Calculated properties

clean GaN(10-10) slab, surface Ga atom (bonded to 3 N, and to I of the adsorbate; level with the adsorbate-free surface's top heavy atom) beside reacted SiH2I2 (split into H2ISi (on Ga and N) and I (on Ga)), coverage 1.01 per nm² by r2SCAN ΔSCF on r2SCAN+rVV10 geometries (remark: its lab check passed, but had no case like this; its calibration, in a metal, may not carry over; other products may be lower) → binding energy Eb of the gallium 2p3/2 level with respect to the vacuum level of the surface without adsorbates (calibrated to one measured line) 1122.45 eV
an N vacancy with added 2 F near the interface of pseudomorphic Al0.25Ga0.75N on GaN(0001), 1.6 Å into the GaN from interface 1, the Ga face, (0001), of GaN against Al0.25Ga0.75N by HSE06 (remark: one site in one model; not checked against measurements) → passivation reaction energy relative to F2 molecules, with the Fermi level at GaN midgap (negative if exothermic) -6.57 eV, passivation reaction energy (negative if exothermic) from 2 HF, releasing H2 (Fermi level at mid-gap of GaN) -0.76 eV
diamond(100)-2×1 with two H per dimer (one per atom) and an adsorbed HCl coverage of 1.0 nm⁻², reaction HCl(g) → HCl(surface, split or whole), 1.01 nm² cell by RPBE//r2SCAN+rVV10 (remark: r2SCAN+rVV10 missed its lab check on metals; a rebuilt layer, which a real surface needn't reach) → mean ΔE_rxn from zero up to this coverage 1.80 eV
otherwise clean (110)-oriented InAs surface, reaction In(CH3)2* → InCH3* + CH3* (decomposition of an adsorbed fragment; the group's CH3 moves to a surface In atom that is three or more bonds from its site, and its In atom bonds to a surface In atom that is bonded to its site) at two bonded surface atoms (In-CH3 and As-In(CH3)2), 1.57 nm² cell by transition-state theory on ωB97M-V//r2SCAN+rVV10 (remark: r2SCAN+rVV10 missed its lab check on barriers) → log10[k(400 °C)/s⁻¹] 6.5, log10[k(550 °C)/s⁻¹] 7.5, log10[k(700 °C)/s⁻¹] 8.2
interstitial O near the interface of amorphous Al2O3 on β-Ga2O3(-201), 0.7 Å into the β-Ga2O3 from interface 1, bonded to 3 Ga at charge +1, bonded to 3 Ga at charge -2 by HSE06 (remark: one site in one model; a metastable level; the defect moves or rebonds away from this site; its depth differs with its charge; this method missed its lab check) → ε(0/-1) − E_VBM(β-Ga2O3) 3.88 eV, transition level below conduction band of β-Ga2O3 (0/-1) 0.31 eV, 0/-1 CTL referenced to the VBM of amorphous Al2O3 3.19 eV, Ec − E(0/-1), amorphous Al2O3 2.25 eV
Si(111) surface with each topmost Si atom bonded to one H atom, etch step (*Si)3Si• + C2F6(g) → (*Si)3SiF + CF3(CF2)(g) (the dangling bond taking F from C2F6), 1.15 nm² cell by rev-vdW-DF2//r2SCAN+rVV10 (remark: not checked against measurements) → adsorption energy E_ads before reaction (negative = exothermic) -0.17 eV, energy of reaction for infinitely separated reactants and products -0.43 eV, relative energy of the adsorbed product state (separated reactants = 0) -0.65 eV, E_des of the gaseous product 0.22 eV
amorphous 1:4:1 indium-gallium-zinc oxide, Ga atom (bonded to 4 O at 1.82 to 1.87 Å), defect-free, quenched sample 5 by r2SCAN with semicore states (remark: such values missed their lab check; a learned potential made the glass) → ⁷¹Ga C_Q 23.1 MHz
HfB2 (P6/mmm), vacancy-assisted vanadium migration, on Hf's site, paired with a vacancy of Hf by optB86b-vdW on r2SCAN geometries (remark: not checked against measurements; may not be converged with the cell's size) → Eb(solute–vacancy), with Eb > 0 for attraction 0.32 eV
A-type La2O3, N–Ge complex (N_{O}–Ge_{La}), charge +3, spin 1/2, on the O site with 4 La at a mean 2.39 Å, about C1 symmetry, nucleus: Ge with 3 O at 1.75 to 1.77 Å and 1 N at 1.91 Å, part of the defect, 1.91 Å from the atom with the most spin by PBEsol on HSE06 geometries (remark: the isotropic part lacks core polarization) → isotropic hyperfine coupling A_iso of the ⁷³Ge nucleus 16.0 MHz, ⁷³Ge dipolar hyperfine constant T (A∥ = a_iso + 2T) 0.50 MHz
reaction in which peracetic acid oxidizes the Si–Sn bond of the SiGeSn model cluster Si(OH)3–SnH3 in water, 3 further explicit waters, etchant at 1 mol/L, an alternative to the lowest path found, one-step oxidation by PBE0-D3(BJ)/SMD//B3LYP-D4 (remark: this method missed its lab check) → overall free-energy barrier ΔG‡ (25 °C, largest climb from the reactants or any earlier minimum) 73.5 kJ/mol
silicon nitride Si-N scission by OH⁻ with N(CH3)4⁺ (aqueous, cluster model Si(NH2)F2-N(SiH3)2), 3 further explicit waters, etchant at 1 mol/L, its parts already together, associative path by LC-ωPBE-D3(BJ)/SMD//B3LYP-D4 (remark: this method missed its lab check) → relative Gibbs energy of the pre-reactive complex (25 °C, separated reactants as zero) 27.1 kJ/mol, relative Gibbs energy of TS1 (Si-O bond forming and H transfer, 25 °C, separated reactants taken as zero) 43.9 kJ/mol, relative Gibbs energy of intermediate 1 (adduct, 25 °C, separated reactants = 0) -52.5 kJ/mol, Gibbs energy at 25 °C of the 2nd TS (Si–O bond formation, 2 hydrogen transfers) minus that of the separated reactants 12.7 kJ/mol, relative free energy at 25 °C of the adduct formed as the second intermediate, with the sum of the isolated reactants set to zero -54.3 kJ/mol, relative Gibbs energy of intermediate 3 (adduct, 25 °C, separated reactants = 0) -4.4 kJ/mol
an N vacancy near the interface of SiO2 on Si3N4 (model 2), 2.2 Å into the amorphous Si3N4 from interface 2, at a site bonded to 3 Si by r²SCAN (remark: one site in one model; the same calculation in HSE06 missed its lab check) → +1/-1 CTL referenced to the VBM of amorphous Si3N4 2.19 eV
3C-SiC crystal (F-43m) with 3.0×10²¹ vanadium atoms per cubic centimeter incorporated on 6.25% of its silicon sites, periodic array of neutral dopants, at the undoped r2SCAN lattice, site symmetry -42m, no spin-orbit coupling by LAK on r2SCAN geometries (remark: not checked against measurements; another form is close in energy, and other methods may prefer it) → V character of the CBM 16 %, CBM exchange splitting ΔEex (minority − majority) 0.050 eV
amorphous-phase InGaZnO4, H atom (neighbours Zn at 1.89 Å (which has 3 O), In at 2.12 Å (4 O), In at 2.16 Å (4 O), In at 2.17 Å (5 O); nearest O at 2.60 and 2.63 Å) at an O vacancy holding one H (charge 0; as H on metal; the missing O was bonded to 3 In and 1 Zn; nearest metals Zn at 1.8 Å, In at 1.9 Å, In at 2.3 Å, In at 2.3 Å and Ga at 3.5 Å) by HSE06 on r2SCAN geometries (remark: a learned potential made the glass; it may ionize in a larger cell; this form is never the stable one in HSE06) → s contribution to the local spin moment in the PAW sphere 0.029 electrons
an α-In2Se3-type monolayer of Ga2S2Se (S-Ga-Se-Ga-S from the bottom), uniform polarization reversal at fixed lattice, starting with the fourfold metal below and sixfold above, s is the path length over all atoms by r2SCAN+rVV10 (remark: not checked against measurements) → E − E_start at s = 2.11 Å 68.3 meV per 5-atom cell
the reaction Ni(CH2CHCH2)(Cp)* → Ni(Cp)* + CH2CHCH2* on Si-terminated NiSi2(111) precovered with 15.6 Ni per nm², 1.15 nm² cell by r2SCAN+rVV10//rev-vdW-DF2 (remark: this method puts whole depositions too far uphill) → energy of reaction with all species adsorbed separately -0.31 eV
ZnO with 25% cation-site Be doping in the layered-hexagonal (h-BN-type) phase, layers held planar, clamped to the wurtzite phase's (0001) plane at -1% biaxial strain, one quasi-random Zn36Be12O48 cell by LDA (remark: not checked against measurements) → energy relative to the wz film 288.2 meV per formula unit
initially bare TiN(100), after adding 8.4 Cl per nm², one impact of a neutral 25 eV Ar atom, incident along the normal, aimed at a point 0.1 Å from the highest atom, which is Cl, on a line that passes 0.10 Å from Cl 2.2 Å above the top and 0.10 Å from Ti at the top, slab at 0 K, depths below the host's highest atom, negative above it by r2SCAN molecular dynamics (remark: one trajectory, not a mean) → lattice kinetic energy of the slab at time 1.2 fs 0.00 eV, lattice kinetic energy of the slab at time 7.1 fs 0.00 eV, lattice kinetic energy of the slab at time 13.1 fs 0.02 eV, lattice kinetic energy of the slab at time 19.4 fs 0.73 eV, lattice kinetic energy of the slab at time 26.1 fs 6.94 eV, lattice kinetic energy of the slab at time 35.5 fs 11.29 eV
ferroelectric Pca2_1 ZrO2(001) film sandwiched between Ti-terminated TiN(111) electrodes under short-circuit conditions, 8 cation planes thick, rock-salt TiN strained to fit the film, abrupt single-domain model, polarization counted from cubic fluorite, with 1/2 O added and 1/2 H added for each outermost cation at its top interface, at the top electrode by PBEsol on r2SCAN+rVV10 geometries (remark: the same calculation in r2SCAN+rVV10 missed its lab check; a band edge is near the Fermi level in r2SCAN+rVV10, so carriers may spill into the film; electrons in the film probably pin an interface's barrier; includes any change in the interface's bonding) → change in electron barrier height on polarisation reversal (pointing away from the electrode minus towards it) 0.11 eV
O3≡Si• dangling bond near the SiO2/Si(110) interface, 4.3 Å into the amorphous SiO2 from interface 2, total charge 0, reaction: Si• + NH3 → Si-NH2 + H by RPBE (remark: one path at one site in one model; the bonds that change differ from those named; not checked against measurements) → reverse reaction barrier 0.15 eV
free-standing monolayer 1T-PtSe2 with one Pt vacancy and one adsorbed V atom, at its deepest site by r2SCAN+rVV10 (remark: a much deeper state that heals the lattice may be missing; at its deepest site the atom has taken the place of one Se, which it pushed off; a lower state that displaces an atom of the sheet isn't counted) → z coordinate relative to the sheet's mid-plane 0.53 angstrom, Bader charge on the V atom 1.40 e, Hirshfeld spin moment of V 1.48 Bohr magnetons, net spin magnetization 1 Bohr magnetons, shortest V–Se interatomic distance 2.44 angstrom
amorphous In-Ga oxide (In:Ga = 1:2), Ga atom (bonded to 5 O; 3.99 Å from the defect) at interstitial H (charge +1; as a hydroxyl; nearest metals Ga at 2.4 Å, Ga at 2.4 Å, Ga at 3.0 Å, Ga at 3.1 Å and In at 3.4 Å) by LAK on r2SCAN geometries (remark: such values missed their lab check; a learned potential made the glass) → ⁷¹Ga C_Q 8.4 MHz
alpha-cristobalite SiO2 (101) surface carrying 4.9 × 10¹⁴ single silanols/cm², band of the Si-O stretch of OH bonded to Si (mixed with the motion of the slab's own bonds; bend of OH bonded to Si; the higher in wavenumber of 2 such; 6 modes per cell) at the reacting site after the step Hf-O-H* + HfCl4 → Hf-O-HfCl3* + HCl (earlier: HfCl4 binds at O-H and loses Cl as HCl, then H2O replaces the grafted group's Cl with OH, releasing HCl (three times)), 1.6 nm² cell by r2SCAN+rVV10 (remark: such values missed their lab check in r2SCAN+rVV10; the product may have lower forms) → harmonic freq. (intensity-weighted avg.) 970 cm^-1, vibrational wavenumber in the harmonic approximation with hydrogen exchanged for deuterium 945 cm^-1
reaction Rh(cod)(Cp)* → Rh(Cp)* + cod* on Rh(211) precovered with 1.1 (Cp) per nm², 1.78 nm² cell, cod: 1,5-cyclooctadiene by RPBE//rev-vdW-DF2 (remark: DFT didn't follow the whole path) → apparent activation barrier, referenced to the gas-phase reactant 1.50 eV
bare CoSi2(111), ending in a Si-Co-Si trilayer, C atom (bonded to 3 H and N) of intact adsorbed HNEtMe, coverage 0.91 per nm² by r2SCAN on r2SCAN+rVV10 geometries → Bader effective charge of carbon in the ground state 0.25 e, Q_Bader of C (final state, incl. core-hole charge) -0.83 e, increase in the adsorbate's Bader electron population with the core hole (an overestimate of the charge transfer) 0.33
bare Cu(111), Ge atom (bonded to 2 Cl, and to 3 Cu of the surface) of intact adsorbed GeCl2, coverage 1.14 per nm² by PBEsol ΔSCF on r2SCAN+rVV10 geometries (remark: its lab check passed, but had no case like this; a 3p hole stands in for the 3d one; at best metastable, as a reacted form is lower) → binding energy of the Ge 3d5/2 photoemission line (zero at the Fermi level, calibrated using one measured line) 29.81 eV
amorphous In-Zn oxide (In:Zn = 1:2), O atom (neighbours In at 2.05 Å (which has 4 O), In at 2.20 Å (6 O), In at 2.45 Å (6 O), In at 2.49 Å (6 O); 2.19 Å from the defect) at an O vacancy (charge +2; the missing O was bonded to 2 In and 2 Zn; nearest metals In at 2.2 Å, Zn at 2.2 Å, In at 2.3 Å, Zn at 2.8 Å and Zn at 3.4 Å) by r2SCAN ΔSCF (remark: not checked against measurements; a learned potential made the glass; without the cell's charged background, about 0.2 eV higher per unit of positive charge) → O 1s core-level binding energy shift relative to the O average in the defect-free film 0.21 eV
freestanding (001)-oriented Hf0.5Zr0.5O2 thin film 6 cation layers thick, cut from the ferroelectric orthorhombic Pca2_1 phase, polar axis c, Hf and Zr in alternate planes, at +1.5% biaxial strain, bare, faces named by its polarization as cut by r2SCAN+rVV10 (remark: not checked against measurements; the film left that phase as it relaxed, and what it became depends on the search) → cation sublattice layer spacing L1–L2 (L1 at the positive face of the polarization P) 2.624 angstrom, cation sublattice layer spacing L3–L4 (L1 at the positive face of the polarization P) 2.600 angstrom, cation sublattice layer spacing L5–L6 (L1 at the positive face of the polarization P) 2.624 angstrom
clean InP(001) (2×4) surface reconstructed with mixed dimers, reaction GeH4(g) → GeH3* + H* (dissociative adsorption; GeH3 goes to the In atom and H to the P atom) at the two atoms of one dimer (bare In and bare P), 2.77 nm² cell by r2SCAN+rVV10 → Ge–In interatomic distance for the new bond in the product structure 2.60 angstrom, H–P interatomic distance for the new bond in the product structure 1.42 angstrom
short-circuited Rh(110)/Pca2_1-HfO2(001)/Rh(110) heterostructure, 8 cation planes thick, fcc Rh strained to fit the film, abrupt single-domain model, polarization counted from cubic fluorite, polarized from bottom to top, with one O moved from the film's outermost layer into the electrode at the top interface, one per 79 Å², neutral cell by r2SCAN+rVV10 (remark: this method missed its lab check; includes a slide or shear of the stack) → O transfer energy from the film into the electrode 4.02 eV
zinc-blende GaP, He in an interstitial position, in the lowest form on its migration path by PBEsol (remark: not checked against measurements) → V_rel (q = 0) 4.1 Å^3
monoclinic ZrO2, substitutional In impurity at the Zr site, charge 0, spin 1/2, about C1 symmetry, nucleus: O with 2 Zr at 2.04 to 2.11 Å and 1 In at 2.10 Å, 2.72 Å from the atom with the most spin by HSE06 (remark: a lower, rearranged state exists) → ¹⁷O hyperfine coupling (Axx + Ayy + Azz)/3 -6.09 MHz, ¹⁷O anisotropic HFCC A_aniso (A∥ = A_iso + 2A_aniso) -5.23 MHz, ¹⁷O quadrupole coupling constant -2.51 MHz, asymmetry parameter η 0.67, ∫(ρ↑ − ρ↓) dV over the atom's Voronoi cell 0.029 electrons, atomic s spin population ρs (PAW sphere) 0.001 electrons